DFT results

Formula	Space group	Case	Functional	Remark	Result
Sr2Ca4La	P3m1	(11-20) surface, 9.7 Å film	HISS	-	density of electronic states g(E) within roughly 0.2 eV on either side of the Fermi level 1.100 states/eV per atom
GdGa2(11-20) surface	P6/mmm	4.2 Å film	PBEsol+SOC	-	density of electronic states g(E) within roughly 0.2 eV on either side of the Fermi level 1.227 states/eV per atom; maximum local spin moment 6.814 μB; maximum absolute local orbital moment 0.137 μB
Ti5Ru	P4/mmm	(110) surface, 8.5 Å film	r2SCAN meta-GGA	-	density of electronic states g(E) within roughly 0.2 eV on either side of the Fermi level 1.086 states/eV per atom
PdPtGe(100) surface	I-4m2	7.9 Å film	DFT (PBEsol)	-	density of electronic states g(E) within roughly 0.2 eV on either side of the Fermi level 0.608 states/eV per atom
Cu3Ge(111) surface	Pm-3m	14.8 Å film	HISS	-	density of electronic states g(E) within roughly 0.2 eV on either side of the Fermi level 0.233 states/eV per atom
MgIrAgIn	F-43m	-	HSE06 hybrid DFT	-	density of electronic states g(E) within roughly 0.2 eV on either side of the Fermi level 0.337 states/eV per atom; Fermi velocity averaged over the Fermi surface 9.578 10⁵ m/s
TiNi5(010) surface	Cmmm	15.8 Å film	MS-PBEl	-	density of electronic states g(E) within roughly 0.2 eV on either side of the Fermi level 1.086 states/eV per atom
HfTa2Al2	P4/mbm	-	HSE06 hybrid DFT	-	density of electronic states g(E) within roughly 0.2 eV on either side of the Fermi level 0.378 states/eV per atom
BaPtZn(11-20) surface	P-6m2	17.5 Å film	r2SCAN meta-GGA	-	density of electronic states g(E) within roughly 0.2 eV on either side of the Fermi level 0.357 states/eV per atom
Co2NiAl4(11-20) surface	R3m	6.8 Å film	HSE06 hybrid DFT	-	density of electronic states g(E) within roughly 0.2 eV on either side of the Fermi level 0.295 states/eV per atom; spin polarization near E_F 13.90 %; maximum local spin moment 1.815 μB
RhCoZnAl	F-43m	-	DFT-LDA	-	density of electronic states g(E) within roughly 0.2 eV on either side of the Fermi level 0.476 states/eV per atom; Fermi velocity averaged over the Fermi surface 4.619 10⁵ m/s
Ru5Pt4(001) surface	I4/mmm	7.6 Å film	HSE06 hybrid DFT	doubtful	density of electronic states g(E) within roughly 0.2 eV on either side of the Fermi level 0.784 states/eV per atom